At the DFT-r2SCAN level, Bi2ZnTiO6 (space group I4mm) shows an average electron effective mass of 0.36 m_0.
At the r2SCAN + SOC level, YMoFe (space group R-3m) shows a spin magnetization of 0.25 T.
According to DFT-r2SCAN, Ca6InO8 (space group Fm-3m) has a G-modulus of 62.0 GPa, a Young's modulus of 155 GPa, a Poisson's ratio of 0.25, a D_calc of 3.70 g/cm3, a bulk modulus B of 105 GPa and an elastic anisotropy (universal index) of 0.01.
At the r2SCAN+U level, KTl2CeCl6 (space group P2_1/c) shows a distance to the convex hull of 26 meV/atom and a D_calc of 4.03 g/cm3.
At the r2SCAN+rVV10 level, CsLiBaI4 (space group P2_1/m) shows a shortest Li–I distance of 2.68 Å, a shortest Ba–I distance of 3.44 Å and a shortest Cs–I distance of 3.74 Å.
At the DFT-HSE06 level, Ce2InS5 (space group Pbam) shows a theoretical bandgap of 0.50 eV.
At the r2SCAN shifted to the HSE06 gap + SOC level, PbZrCl6 (space group C2/m) shows a photon energy hν at the 1 per micron onset of direct absorption of 3.83 eV, a theoretical absorption edge offset above E_g of 0.00 eV, a photon energy hν at the 10 per micron onset of direct absorption of 3.99 eV, a direct absorption coefficient at 589 nm of 0.00 per μm and an ideal solar cell efficiency η (thickness L = 0.5 μm, direct absorption) of 0.2 %.
According to r2SCAN+rVV10, Cs2Cu2HgCl6 (space group C2/m) has a number of electrons in occupied 3p states per Cl atom of 5.6 and a band center ε_3p − E_VBM of occupied Cl states of -3.43 eV.
According to DFT-r2SCAN, Ba5PdO (space group C2/c) has a Bader partial charge averaged over Ba sites of 0.68 e, a Bader partial charge averaged over Pd sites of -1.92 e and a Bader partial charge averaged over O sites of -1.50 e.
According to DFT-r2SCAN, MgTaCo2 (space group Fm-3m) has a theoretical band gap in the presence of spin-orbit coupling of 0.00 eV.
At the r2SCAN shifted to the HSE06 gap level, La4B6O15 (space group C2/c) shows a refractive index at 589 nm for light polarized along b of 1.84, a principal refractive index at 589 nm (axis nearly normal to the ab plane) of 1.86 and a principal refractive index at 589 nm (7° from a) of 1.87.
According to DFT-r2SCAN, MgFeAl9 (space group P6_3/mmc) has a d ln μ/d ln V of the magnetic moment μ of 8.08 and a bulk modulus B of 75.9 GPa.
At the r2SCAN+U level, Sr2FeWO6 (space group P-1) shows a Bader partial charge averaged over Sr sites of 1.64 e, a Bader partial charge averaged over Fe sites of 1.52 e, a Bader partial charge averaged over W sites of 3.16 e and a Bader partial charge averaged over O sites of -1.33 e.
At the DFT-r2SCAN level, Ni2Pt7 (space group P-31m) shows a C11 of 381 GPa, a C12 of 190 GPa, a C13 of 175 GPa, a C33 of 377 GPa, a C44 of 76.1 GPa and a C15 of 20.5 GPa.
At the DFT-r2SCAN level, BaMg6Cd2 (space group P4/mmm) shows a ΔE_f of -0.14 eV per atom.
At the DFT-r2SCAN level, MgAg3Al (space group P2_1/c) shows a ΔE_f of -0.11 eV per atom.
According to r2SCAN+rVV10, BiCu2GaSe4 (space group I-42m) has a Bader partial charge averaged over Bi sites of 1.07 e, a Bader partial charge averaged over Cu sites of 0.41 e, a Bader partial charge averaged over Ga sites of 1.04 e and a Bader partial charge averaged over Se sites of -0.73 e.
At the DFT-r2SCAN level, BaMgPtAl (space group R3m) shows an electronic density of states at the Fermi level N(E_F) of 0.49 per eV per atom.
According to r2SCAN+rVV10, YPuNBr3 (space group C2/m) has a ΔE_f of -2.00 eV per atom.
According to DFT-r2SCAN, Sr3NiIn3 (space group C2/m) has an electronic density of states at the Fermi level N(E_F) of 0.58 per eV per atom.
At the r2SCAN+rVV10 level, Rb3PbMg2Cl9 (space group P-3m1) shows an average Bader volume of Rb of 29.6 Å³, an average Bader volume of Pb of 22.1 Å³, an average Bader volume of Mg of 5.5 Å³ and an average Bader volume of Cl of 32.7 Å³.
At the DFT-r2SCAN level, FePt4Cu3 (space group P4/mmm) shows a DOS at E_F with SOC of 0.35 per eV per atom and a cohesive energy with SOC of 4.85 eV per atom.
According to r2SCAN+U, Ni2GaSbO6 (space group R3) has a ∂E_g/∂p of 27.5 meV/GPa, a theoretical volumetric deformation potential of the energy gap of -5.57 eV, a theoretical direct band gap deformation potential ∂E_g,dir/∂ln V of -5.66 eV, a d ln μ/d ln V of the magnetic moment μ of 0.07 and a bulk modulus B of 202 GPa.
According to DFT-r2SCAN, Rh3IrPt4 (space group I4/mmm) has an ε_2 at 3 eV excluding the intraband (Drude) term of 13 and an ε_2 at 5 eV excluding the intraband (Drude) term of 4.0.